{"formula": "reaction Fe(C2H4)(CO)4(g) + e⁻ → Fe(C2H4)(CO)3⁺(g) + CO(g) + 2e⁻", "xc": "r2SCAN-D4//ωB97X-D3(BJ)", "remark": "not checked against measurements; the double hybrid and the other functionals disagree; a ground state's spin is unsure", "thermochemical threshold energy at 0 K [eV]": 9.40}
{"formula": "an isolated pair of neutral Ge and Ru atoms", "case": "lowest electronic state found, classical scattering by the repulsive part of the potential, Ge striking Ru at rest, by laboratory energy", "xc": "scalar-relativistic r2SCAN", "remark": "not checked against measurements", "nuclear stopping cross section (at 172 eV) [eV Å²]": 360, "nuclear stopping cross section (at 516 eV) [eV Å²]": 688, "nuclear stopping cross section (at 1719 eV) [eV Å²]": 1240, "nuclear stopping cross section (at 5156 eV) [eV Å²]": 2020}
{"formula": "bare TiN(100) versus amorphous SiO2 with 4.1 OH per nm²", "case": "initial uptake of tricarbonyl(trimethylenemethane)ruthenium after the inhibitor pyridine (100 Pa; a full layer wherever it stays), precursor at 10 Pa", "xc": "transition-state theory on rev-vdW-DF2//r2SCAN+rVV10 (no better than guessing on published processes)", "remark": "this method missed its lab check on sticking probabilities; first steps on ideal surfaces, not a film's selectivity; one patch of a glass that a learned potential made; the limits are for a further step that takes 1 s or no time; the reference surface relaxed to a lower form; the slab has a lower form; this approach missed its lab check on selectivity; uptake on TiN(100) is rough", "lower limit of log10 of the uptake rate on TiN(100) over that on SiO2 (150 °C)": -22.2, "lower limit of log10 of the uptake rate on TiN(100) over that on SiO2 (250 °C)": -20.5, "lower limit of log10 of the uptake rate on TiN(100) over that on SiO2 (350 °C)": -19.1, "upper limit of log10 of the uptake rate on TiN(100) over that on SiO2 (150 °C)": -15.4, "upper limit of log10 of the uptake rate on TiN(100) over that on SiO2 (250 °C)": -10.4, "upper limit of log10 of the uptake rate on TiN(100) over that on SiO2 (350 °C)": -6.8}
{"formula": "low-density a-InGaZnO4 model with ρ = 4.75 g·cm⁻³", "case": "In atom (bonded to 5 O; 3.66 Å from the defect) at an O vacancy holding one H (charge -1; as H on metal; the missing O was bonded to 2 In and 1 Ga; nearest metals Ga at 1.7 Å, In at 2.6 Å, Ga at 3.2 Å, Zn at 3.3 Å and In at 3.5 Å)", "xc": "DFT (r2SCAN)", "remark": "such values missed their lab check, which had only other elements; a learned potential made the glass; it may ionize in a larger cell; metals trap two of the electrons, and in HSE06 such forms are almost never as stable as charge +1", "quadrupole coupling C_Q of ¹¹⁵In [MHz]": -241, "field-gradient asymmetry η": 0.86}
{"formula": "reaction Mo(N(CH3)2)4* → Mo(N(CH3)2)3* + N(CH3)2* on Mo(110) precovered with 9.1 NH per nm²", "case": "lateral cell area: 1.75 nm²", "xc": "harmonic transition-state theory on rev-vdW-DF2", "remark": "this method missed its lab check on clean surfaces' barriers; the barrier may be too high, as the path starts above the reactants' lowest state; the layer rearranges into a higher form than its reference, and a lower one may exist; may be too fast, as any rise to the separated fragments isn't counted", "log10 of the reaction probability per collision from the gas (300 °C, if the layer doesn't block it)": -6.0}
{"formula": "zinc interstitial in amorphous Si3N4", "case": "EF at midgap", "xc": "r2SCAN+rVV10 on r2SCAN geometries", "remark": "not checked against measurements; a learned potential made the glass; no lower charge was tried; the guest binds to a flaw of the glass in some cells", "most stable charge state [e]": 0.00}
{"formula": "Hg2Sr", "sg": "Imma", "case": "r2SCAN-relaxed structure, a < b < c", "xc": "LAK + Boltzmann transport with a constant mean free path", "remark": "the same calculation in r2SCAN missed its lab check", "apparent carrier density from the size of the mean Hall coefficient at 295 K [×10²² cm⁻³]": 2.43, "Hall mobility at 295 K per nm of mean free path [cm²/(V s)]": 1.38}
{"formula": "α-cristobalite SiO2(101) with 4.9 single silanols per nm²", "case": "C atom (in a molecule with no bond to the surface; bonded to H and 2 C; one of 2 alike) of intact adsorbed pyrrole, coverage 0.61 per nm²", "xc": "HSE06 ΔSCF on r2SCAN+rVV10 geometries", "remark": "its lab check passed, but had no case like this", "core-level C 1s binding energy (from the vacuum level of the adsorbate-free surface, calibrated to one measured line) [eV]": 289.93}